DFT results

With PBEsol, we obtain for (La, Ta):Hf0.5Zr0.5O2, antipolar orthorhombic Pbca, La/(all cations) = 12.5%, Ta/(all cations) = 12.5% (zero external stress, random alloy modelled by one Hf12Zr12La4Ta4O64 SQS) (remark: not checked against measurements; the polar phase is strongly distorted) a total energy relative to the ferroelectric orthorhombic phase (Pca21) of -3.6 meV per formula unit.
With PBEsol, we obtain for antipolar Pbca Hf0.5Zr0.5O2 co-doped with 6.25% Y and 6.25% Gd on the cation sublattice and charge-compensated by 3.12% vacancies on the O sublattice (zero external stress, random alloy modelled by one Hf14Zr14Y2Gd2O62 SQS) (remark: not checked against measurements) a total energy relative to the ferroelectric orthorhombic phase (Pca21) of -1.0 meV per formula unit.
Calculations on tetragonal Hf0.5Zr0.5O2 in P42/nmc with Gd at 6.25% and Si at 3.12% of the cation sites and O vacancies at 1.56% of the O sites for charge neutrality (zero external stress, random alloy modelled by one Zr15Hf14Gd2SiO63 SQS) with HSE06 on r²SCAN+rVV10 geometries (remark: the same calculation in r2SCAN+rVV10 missed its lab check) yield a total energy relative to the ferroelectric orthorhombic phase (Pca21) of -14.4 meV per formula unit.
Calculations on antipolar Pbca Hf0.5Zr0.5O2 co-doped with 12.5% La and 6.25% Ge on the cation sublattice and charge-compensated by 3.12% vacancies on the O sublattice (zero external stress, random alloy modelled by one Hf13Zr13La4Ge2O62 SQS) with r²SCAN+rVV10 (remark: not checked against measurements) yield a total energy relative to the ferroelectric orthorhombic phase (Pca21) of 2.4 meV per formula unit.
Calculations on antipolar orthorhombic (Pbca) Hf0.5Zr0.5O2 with La on 6.25% of the cation sites, Ga on 6.25% of the cation sites and compensating vacancies on 3.12% of the O sites (stress-free, one quasi-random Hf14Zr14La2Ga2O62 cell) with LDA (remark: not checked against measurements) yield a total energy relative to the ferroelectric orthorhombic phase (Pca21) of -2.0 meV per formula unit.
With LDA, we obtain for strontium-doped Hf0.5Zr0.5O2, antipolar orthorhombic phase (Pbca), 9.38% of cation sites doped, 4.69% of oxygen sites vacant as compensation (zero external stress, random alloy modelled by one Zr15Hf14Sr3O61 SQS) (remark: not checked against measurements) a total energy relative to the ferroelectric orthorhombic phase (Pca21) of -27.3 meV per formula unit.
Calculations on (Lu, Nb):ZrO2, antipolar orthorhombic Pbca, Lu/(all cations) = 6.25%, Nb/(all cations) = 6.25% (zero external stress, random alloy modelled by one Zr28Lu2Nb2O64 SQS) with r2SCAN (remark: not checked against measurements) yield a total energy relative to the ferroelectric orthorhombic phase (Pca21) of -8.9 meV per formula unit.
With r2SCAN, we obtain for tetragonal P42/nmc Hf0.5Zr0.5O2 with Gd substituting 6.25% of the cation sites and F substituting 3.12% of the anion sites (zero external stress, random alloy modelled by one Hf15Zr15Gd2O62F2 SQS) (remark: the same calculation in r2SCAN+rVV10 missed its lab check; the tetragonal cell has distorted in this method) a total energy relative to the ferroelectric orthorhombic phase (Pca21) of 45.7 meV per formula unit.
With PBEsol, we obtain for antipolar orthorhombic (Pbca) ZrO2 with Mn on 9.38% of the cation sites and compensating vacancies on 4.69% of the O sites (stress-free, one quasi-random Zr29Mn3O61 cell) (remark: not checked against measurements; a more distorted form of the stress-free polar phase is lower) a total energy relative to the ferroelectric orthorhombic phase (Pca21) of -10.3 meV per formula unit.
Calculations on tetragonal ZrO2 in P42/nmc with Gd at 6.25% and Ga at 6.25% of the cation sites and O vacancies at 3.12% of the O sites for charge neutrality (zero external stress, random alloy modelled by one Zr28Gd2Ga2O62 SQS) with PBEsol (remark: the same calculation in r2SCAN+rVV10 missed its lab check) yield a total energy relative to the ferroelectric orthorhombic phase (Pca21) of -32.1 meV per formula unit.
With r²SCAN+rVV10, we obtain for antipolar Pbca ZrO2 doped with 6.25 cat.% Si that successively fills adjacent cation planes perpendicular to the b axis of the polar phase (no external stress, supercell composition Zr30Si2O64) (remark: not checked against measurements) a total energy relative to the ferroelectric orthorhombic phase (Pca21) of 10.1 meV per formula unit.
Calculations on (La, Nb):ZrO2, antipolar orthorhombic Pbca, La/(all cations) = 3.12%, Nb/(all cations) = 3.12% (zero external stress, random alloy modelled by one Zr30LaNbO64 SQS) with r2SCAN (remark: not checked against measurements) yield a total energy relative to the ferroelectric orthorhombic phase (Pca21) of -9.8 meV per formula unit.
With r²SCAN+rVV10, we obtain for non-polar orthorhombic (Pbcn) HfO2 with uncompensated vacancies on 1.56% of the O sites (stress-free, Hf32O63 cell) (remark: not checked against measurements) a total energy relative to the ferroelectric orthorhombic phase (Pca21) of 83.2 meV per formula unit.
With r²SCAN+rVV10, we obtain for gadolinium-doped HfO2, antipolar orthorhombic phase (Pbca), 12.5% of cation sites doped, 3.12% of oxygen sites vacant as compensation (zero external stress, random alloy modelled by one Hf28Gd4O62 SQS) (remark: not checked against measurements) a total energy relative to the ferroelectric orthorhombic phase (Pca21) of -4.1 meV per formula unit.
Calculations on monoclinic (P21/c) HfO2 where Sc occupies 6.25% of the cation sites and F occupies 3.12% of the anion sites (zero external stress, random alloy modelled by one Hf30Sc2O62F2 SQS) with r2SCAN (remark: not checked against measurements) yield a total energy relative to the ferroelectric orthorhombic phase (Pca21) of -60.0 meV per formula unit.
With r²SCAN+rVV10, we obtain for titanium-doped Hf0.5Zr0.5O2, monoclinic P21/c polymorph, 9.38% cation-site doping (zero external stress, random alloy modelled by one Zr15Hf14Ti3O64 SQS) (remark: not checked against measurements) a total energy relative to the ferroelectric orthorhombic phase (Pca21) of -41.7 meV per formula unit.
Calculations on P21/c ZrO2 with 6.25% of the cations replaced by Nd, charge-balanced by O vacancies at 1.56% site concentration (zero external stress, random alloy modelled by one Zr30Nd2O63 SQS) with r²SCAN+rVV10 (remark: not checked against measurements) yield a total energy relative to the ferroelectric orthorhombic phase (Pca21) of -13.6 meV per formula unit.
Calculations on Hf0.5Zr0.5O2 in the tetragonal P42/nmc structure with Sm replacing 18.8% of the cations, charge-balanced by vacancies on 4.69% of the O sites (zero external stress, random alloy modelled by one Hf13Zr13Sm6O61 SQS) with HSE06 on r²SCAN+rVV10 geometries (remark: the same calculation in r2SCAN+rVV10 missed its lab check; the polar phase is strongly distorted; a more distorted form of the stress-free polar phase is lower; the tetragonal cell is distorted, and is tetragonal only on average; nearer to cubic than to tetragonal) yield a total energy relative to the ferroelectric orthorhombic phase (Pca21) of -84.3 meV per formula unit.
Calculations on antipolar orthorhombic (Pbca) Hf0.5Zr0.5O2 with Si on 6.25% of the cation sites and uncompensated vacancies on 3.12% of the O sites (stress-free, one quasi-random Hf15Zr15Si2O62 cell) with r2SCAN (remark: not checked against measurements; the polar phase is strongly distorted) yield a total energy relative to the ferroelectric orthorhombic phase (Pca21) of 32.5 meV per formula unit.
With LDA, we obtain for the tetragonal polymorph of ZrO2 (P42/nmc) with 6.25% of its cation sites taken by Ga and 6.25% by Ta (zero external stress, random alloy modelled by one Zr28Ga2Ta2O64 SQS) (remark: the same calculation in r2SCAN+rVV10 missed its lab check) a total energy relative to the ferroelectric orthorhombic phase (Pca21) of -7.1 meV per formula unit.
With HSE06 on r²SCAN+rVV10 geometries, we obtain for Te-doped antipolar orthorhombic Pbca Hf0.5Zr0.5O2 with 12.5% of the cation sites occupied by Te (zero external stress, random alloy modelled by one Hf14Zr14Te4O64 SQS) (remark: not checked against measurements) a total energy relative to the ferroelectric orthorhombic phase (Pca21) of 13.8 meV per formula unit.
With r²SCAN+rVV10, we obtain for P21/c HfO2 with 9.38% of the cations replaced by Pb, charge-balanced by O vacancies at 4.69% site concentration (zero external stress, random alloy modelled by one Hf29Pb3O61 SQS) (remark: not checked against measurements) a total energy relative to the ferroelectric orthorhombic phase (Pca21) of -6.2 meV per formula unit.
With r2SCAN, we obtain for monoclinic (P21/c) Hf0.5Zr0.5O2 where Y occupies 6.25% of the cation sites and F occupies 3.12% of the anion sites (zero external stress, random alloy modelled by one Hf15Zr15Y2O62F2 SQS) (remark: not checked against measurements) a total energy relative to the ferroelectric orthorhombic phase (Pca21) of -47.0 meV per formula unit.
Calculations on monoclinic (P21/c) HfO2 with Al on 3.12% and Gd on 3.12% of cation sites and compensating vacancies on 1.56% of O sites (zero external stress, random alloy modelled by one Hf30AlGdO63 SQS) with LDA (remark: not checked against measurements) yield a total energy relative to the ferroelectric orthorhombic phase (Pca21) of -48.7 meV per formula unit.
With HSE06 on r²SCAN+rVV10 geometries, we obtain for Hf0.5Zr0.5O2 in the tetragonal P42/nmc structure with Gd replacing 18.8% of the cations, charge-balanced by vacancies on 4.69% of the O sites (zero external stress, random alloy modelled by one Hf13Zr13Gd6O61 SQS) (remark: the same calculation in r2SCAN+rVV10 missed its lab check; the polar phase is strongly distorted; a more distorted form of the stress-free polar phase is lower; the tetragonal cell is distorted, and is tetragonal only on average; nearer to cubic than to tetragonal) a total energy relative to the ferroelectric orthorhombic phase (Pca21) of -76.4 meV per formula unit.
With PBEsol, we obtain for Hf0.75Zr0.25O2 in the tetragonal P42/nmc phase (zero external stress, random alloy modelled by one Hf24Zr8O64 SQS) (remark: the same calculation in r2SCAN+rVV10 missed its lab check) a total energy relative to the ferroelectric orthorhombic phase (Pca21) of 62.8 meV per formula unit.
With r²SCAN+rVV10, we obtain for iron-doped Hf0.5Zr0.5O2, antipolar orthorhombic phase (Pbca), 18.8% of cation sites doped, 4.69% of oxygen sites vacant as compensation (zero external stress, random alloy modelled by one Hf13Zr13Fe6O61 SQS) (remark: not checked against measurements) a total energy relative to the ferroelectric orthorhombic phase (Pca21) of -10.4 meV per formula unit.
With HSE06 on r²SCAN+rVV10 geometries, we obtain for tetragonal (P42/nmc) Hf0.5Zr0.5O2 with Al on 3.12% of the cation sites and F on 1.56% of the anion sites (stress-free, one quasi-random Zr16Hf15AlO63F cell) (remark: the same calculation in r2SCAN+rVV10 missed its lab check) a total energy relative to the ferroelectric orthorhombic phase (Pca21) of 40.1 meV per formula unit.
Calculations on P21/c ZrO2 with 6.25% of the cations replaced by Ba, charge-balanced by O vacancies at 3.12% site concentration (zero external stress, random alloy modelled by one Zr30Ba2O62 SQS) with r2SCAN (remark: not checked against measurements) yield a total energy relative to the ferroelectric orthorhombic phase (Pca21) of -23.2 meV per formula unit.
Calculations on P21/c Hf0.5Zr0.5O2 with 6.25% of the cations replaced by Sc, charge-balanced by O vacancies at 1.56% site concentration (zero external stress, random alloy modelled by one Hf15Zr15Sc2O63 SQS) with LDA (remark: not checked against measurements) yield a total energy relative to the ferroelectric orthorhombic phase (Pca21) of -43.3 meV per formula unit.
With r²SCAN+rVV10, we obtain for tetragonal (P42/nmc) HfO2 with La on 12.5% of the cation sites, Ce on 6.25% of the cation sites and compensating vacancies on 3.12% of the O sites (stress-free, one quasi-random Hf26La4Ce2O62 cell) (remark: this method missed its lab check; the polar phase is strongly distorted; the tetragonal cell is distorted, and is tetragonal only on average) a total energy relative to the ferroelectric orthorhombic phase (Pca21) of -5.9 meV per formula unit.
Calculations on HfO2:Al (monoclinic P21/c, 12.5 cat.% Al, compensating V_O at 3.12% of O sites, dopants sequentially filling adjacent cation planes ⊥ polar-phase c axis) (no external stress, supercell composition Hf28Al4O62) with r2SCAN (remark: not checked against measurements) yield a total energy relative to the ferroelectric orthorhombic phase (Pca21) of -41.0 meV per formula unit.